crystal, space group, system, functional, calculated VBM–CBM gap [eV]
InGaTe3, "C2, monoclinic", -, HSE, 1.05
Cs3IrF6, C2/m, "(010) surface, 9.6 Å film", HSE, 3.26
Ti3PdAl2, "Cmmm, orthorhombic", -, DFT-LDA, 0.00
C2N2H5Cl, "Cmc21, orthorhombic", -, rVV10, 4.72